First-principles data

We ran HSE06 hybrid DFT on URbF$_{6}$ (space group R-3, no. 148) and found that its mean atomic volume is 18.7 Å^3/atom.
We ran PBEsol+SOC on GaCrF$_{6}$ (space group R-3, no. 148) and found that its highest spin moment of any atom is 2.793 μB and its largest single-atom μ$_{orb}$ (magnitude) is 0.040 μB.
We ran r²SCAN+rVV10 on Cu$_{4}$Au$_{5}$Pd (space group Cmmm, no. 65) and found that its heat of formation is -0.09 eV per atom.
We ran SevenNet-l3i5 (machine-learned potential) on Zr$_{3}$GeO (space group Cmcm, no. 63) and found that its bulk modulus is 153 GPa.